GGA-PBE run on Co5H3 (space group C2/m) finished: formation energy = 0.04 eV per atom
the learned potential PET-MAD, at its own relaxed structure and not DFT's run on ScPdCuGa (space group P4/nmm) finished: volume in a learned potential, at its own relaxed structure = 15.75 Å³ per atom, formation energy in a learned potential, at its own relaxed structures = -0.489 eV per atom, energy above rivals in a learned potential, at its own relaxed structures = 194 meV per atom
r2SCAN meta-GGA run on Cd3V2O8 (cadmium orthovanadate) (space group C2/m) finished: volume = 12.8 Å³ per atom
GGA-PBE run on TiMoOBr7 (space group Fmm2) finished: theoretical least direct gap = 0.93 eV
r2SCAN meta-GGA run on Na4SnO3 (space group Cc) finished: formation energy = -1.55 eV per atom
r2SCAN+rVV10 run on Fe2WBr12 (space group P-31m) finished: formation energy = -0.61 eV per atom
r2SCAN meta-GGA run on Cu2ZnSiSe4 (copper zinc silicon selenide) (space group Pmn2_1) finished: net magnetic moment = 0.00 μB per atom
GGA-PBE run on MgMn2O4 (space group I41/amd) finished: net magnetic moment = 0.00 μB per atom [expt.: MgMn2O4 (phase not stated): saturation moment per atom = 0.029 μB (4.2 K, approximate)]